Calculated properties

compound	space group	system	functional	remark	result	observed
ScGe2 (scandium digermanide)	#63	(001)-oriented surface, slab thickness = 5.7 Å	HSE06	doubtful: it includes the strain energy of another functional's geometry	surface energy γ 1.32 J m⁻²	-
GeBiTe3	#162	-	B1WC	-	computed electronic band gap 0.93 eV	-
IrCo4Ni2	#160	(11-20)-oriented surface, slab thickness = 6.3 Å	r2SCAN	-	E_vac − EF 4.50 eV	-
IrCoNi2Al4	#107	(100)-oriented surface, slab thickness = 8.0 Å	HSE06	-	D(E) averaged from about 0.2 eV below to about 0.2 eV above EF 0.306 states/eV per atom	-
BaInGe	#156	-	PBEsol	-	computed electronic band gap 0.00 eV	-
SrNi3	R-3m	-	r2SCAN	-	ρ_calc 7.101 g/cc; average nearest-neighbor distance 2.558 Å; cell parameter a 5.110 Å; length of lattice vector c 24.54 Å; average distance from Sr to its 16 nearest neighbors 3.102 Å	-
CsK2InCl6	R3	Se substituting for Cl (site 1 of 2), 1 in 18	PBEsol	-	computed largest eigenvalue gap in the neighborhood of the Fermi level 2.286 eV; computed gap between the highest occupied and lowest unoccupied levels 0.286 eV	-
SiTe (silicon monotelluride)	#36	-	HLE17	-	computed largest eigenvalue gap in the neighborhood of the Fermi level 0.659 eV; computed gap between the highest occupied and lowest unoccupied levels 0.659 eV	SiTe (amorphous): optical gap = 1.24 eV (mobility edge to mobility edge transition, pump-probe reflectivity)
BaPtAuBiSb	#11	(010)-oriented surface, slab thickness = 9.6 Å	HSE06	doubtful: it includes the strain energy of another functional's geometry	surface energy γ 0.57 J m⁻²	-
beta-strontium cyanamide	-	germanium incorporated on the nitrogen sublattice (Ge_N), 1-in-16 replacement	HSE06	-	computed largest eigenvalue gap in the neighborhood of the Fermi level 2.233 eV; computed gap between the highest occupied and lowest unoccupied levels 0.000 eV; total spin moment per cell 1 μ_B; highest spin moment of any atom 0.316 μ_B	-
Zn3GeTe2F6	#5	-	HSE06	-	computed largest eigenvalue gap in the neighborhood of the Fermi level 2.893 eV; computed gap between the highest occupied and lowest unoccupied levels 2.893 eV	-
Sb2AsS2	#12	rhodium incorporated on the antimony sublattice (Rh_Sb) (3-fold site), 1-in-12 replacement	vdW-DF2	-	energy of substitution 0.59 eV	-
BaNiGe	#64	(001)-oriented surface, slab thickness = 11.6 Å	r2SCAN+rVV10	-	D(E) averaged from about 0.2 eV below to about 0.2 eV above EF 0.919 states/eV per atom	-
Ti3RhPt2	#123	(110)-oriented surface, slab thickness = 8.0 Å	PBEsol	-	D(E) averaged from about 0.2 eV below to about 0.2 eV above EF 1.359 states/eV per atom	-
Ba2Zn2PAsO	Cm	(010) surface, 6.1 Å film	GAM	-	IP 3.63 eV	-
HfCo6Si6	#191	iron incorporated on the cobalt sublattice (Fe_Co), Fe doping level: 16.7%	PBEsol+SOC	-	D(E) averaged from about 0.4 eV below to about 0.4 eV above EF 0.715 states/eV per atom; total spin moment per cell 0.545 μ_B; highest spin moment of any atom 0.451 μ_B; largest absolute orbital contribution to an atom's magnetic moment 0.019 μ_B	-
Sr4MgIn3	#166	-	PBEsol	-	D(E) averaged from about 0.4 eV below to about 0.4 eV above EF 0.627 states/eV per atom	-
RbO8	C2/m	-	r2SCAN	doubtful: the average over energy may be far from the value at the Fermi level itself, and can even change the other way	D(E) averaged from about 0.4 eV below to about 0.4 eV above EF 0.382 states/eV per atom	-
Ba2GeBi5	#107	neutral bismuth vacancy defect (Vac_Bi) (12-fold site), 32-atom supercell, elemental reference states	GAM	doubtful: it includes the strain energy of another functional's geometry	ΔEf 0.34 eV	-
WCo4Al	#164	(10-10)-oriented surface, slab thickness = 8.0 Å	HISS	-	magnetization M 1.31 μB per atom	-
Mn2Hg5	#127	(100)-oriented surface, slab thickness = 9.7 Å	PBEsol	-	D(E) averaged from about 0.2 eV below to about 0.2 eV above EF 0.632 states/eV per atom; spin polarization near EF -43.34 %; highest spin moment of any atom 3.967 μ_B	-
TaWSi	#62	neutral tungsten vacancy defect (Vac_W), 24-site supercell	HSEsol	-	D(E) averaged from about 0.4 eV below to about 0.4 eV above EF 0.383 states/eV per atom	-
Au2Cu8Ge	#12	(100)-oriented surface, slab thickness = 12.6 Å	PBEsol	-	E_vac − EF 4.96 eV	-
PbO2	Pnma	Ir substituting for Pb, 1 in 8	HSE06	-	D(E) averaged from about 0.4 eV below to about 0.4 eV above EF 0.060 states/eV per atom	-
In5Ga2As7	#160	germanium incorporated on the gallium sublattice (Ge_Ga) (site 1 of 2), Ge doping level: 25%	r2SCAN	doubtful	total spin moment per cell 0.112 μ_B; highest spin moment of any atom 0.026 μ_B	-
Co3PdNi3	#107	(100)-oriented surface, slab thickness = 6.3 Å	PBEsol	-	D(E) averaged from about 0.2 eV below to about 0.2 eV above EF 1.253 states/eV per atom; spin polarization near EF -74.17 %; highest spin moment of any atom 1.956 μ_B	-
Cu3NiV4O14	#1	-	r2SCAN	-	ρ_calc 3.870 g/cc; average nearest-neighbor distance 1.735 Å; cell parameter a 5.506 Å; unit cell dimension b 5.556 Å; length of lattice vector c 10.12 Å; average distance from Cu to its 4 nearest neighbors 1.934 Å	-
Mg2Ni3B	R-3m	neutral B interstitial, 24-atom cell	r2SCAN	-	largest displacement of a host atom 0.797 Å	-
Sb2Se2Te	R3m	Bi substituting for Sb (next to 6 Se), 1 in 14	LDA	doubtful: it includes the strain energy of another functional's geometry	energy of substitution -0.27 eV	-
Zr3S	#82	-	PBEsol	-	compression modulus 129 GPa	-
CoNiCu3	#160	(11-20)-oriented surface, slab thickness = 6.2 Å	HSE06	-	D(E) averaged from about 0.2 eV below to about 0.2 eV above EF 0.236 states/eV per atom; spin polarization near EF -1.38 %; highest spin moment of any atom 2.090 μ_B	-
TaNbCu3Al3	#99	lithium incorporated on the copper sublattice (Li_Cu) (next to 2 Al, 6 Cu, 2 Nb and 2 Ta), 1-in-12 replacement	PET-OMat-S (machine-learned potential)	-	energy of substitution 0.45 eV	-